Computed values

1. HfTiSe4 (P21, #4): DFT-PBEsol bulk modulus K 54 GPa
2. Cs2HgF5 (P4/mmm, #123): PET-MAD-S 1.6 (machine-learned potential) bulk modulus K 20 GPa
3. BaRaCaSeO6 (F-43m, #216): PET-MAD-S 1.6 (machine-learned potential) bulk modulus K 118 GPa
4. Cd4HgS3Se2 (Imm2): Stillinger-Weber (force field) bulk modulus K 59 GPa
5. BaSr3CaO5 (Cm, #8): DFT-PBEsol bulk modulus K 91 GPa
6. LaAgTe2 (P212121, #19): DFT-PBEsol bulk modulus K 41 GPa
7. WReS3Te (P3m1, #156): rVV10 bulk modulus K 53 GPa
8. P4Se4Br3Cl (Cm, #8): rVV10 bulk modulus K 22 GPa